First-principles data

Task: estimate the r²SCAN result for NbTa (space group R-3m, no. 166) (remark: doubtful).
Answer: mixing energy relative to Nb and Ta in the Fd-3m structure -24.37 meV per atom